Computed values

| Compound | Case | Method | Bond length d(B-C) [Å] | B–Ru bond length to the surface [Å] | Vertical position with respect to the top non-H surface atom prior to adsorption [Å] |
|---|---|---|---|---|---|
| bare Ru(0001) | B atom (bonded to 3 C, and to 3 Ru of the surface) of intact adsorbed BMe3, coverage 0.99 per nm² | r2SCAN+rVV10 | 1.62 | 2.53 | 2.0 |